DFT results

| compound | space group | case | functional | remark | result |
|---|---|---|---|---|---|
| PbGe₉ | R3m, #160 | - | HSE06 hybrid DFT | - | theoretical band gap 0.0 eV |
| ordered Sr₀.₅Ca₀.₅O | R3̄m, #166 | - | DFT (PBEsol) | - | elastic constant C13 60.71 GPa; elastic constant C33 191.9 GPa; elastic constant C44 71.37 GPa; Poisson's ratio (Hill average) 0.233; longitudinal speed of sound in a polycrystal 6.646 km/s; transverse speed of sound in a polycrystal 3.921 km/s |
| YAl₂CNO | R3̄m, #166 | - | rSCAN | doubtful: it includes the strain energy of another functional's geometry | energy of formation -1.8 eV per atom |
| cobalt diarsenide | P2₁/c, #14 | +1% [010] uniaxial strain | r2SCAN meta-GGA | - | energy relative to the unstrained cell 1.519 meV/atom; uniaxial stress, positive in tension 3.157 GPa |